* monoclinic β-Ga₂O₃ (C2/m) with 4.17% of the Ga atoms replaced by Re (1.6×10²¹ cm⁻³), periodic array of neutral dopants, site beside 6 O, at the undoped r2SCAN lattice, site symmetry m, no spin-orbit coupling: HSE06 on r2SCAN geometries (remark: not checked against measurements) theoretical mean energy of the lowest majority-spin impurity band in the gap above the valence band edge 2.89 eV, theoretical bottom of the lowest majority-spin impurity band in the gap, above the valence band edge 2.76 eV, theoretical E_IB,top − E_VBM for the lowest majority-spin in-gap impurity band 2.98 eV, filling of the lowest majority-spin dopant-induced band inside the gap 100 %, Re contribution to the lowest impurity band within the band gap, majority-spin channel 76 %, Re-neighbor weight of the lowest impurity band in the majority-spin gap 16 %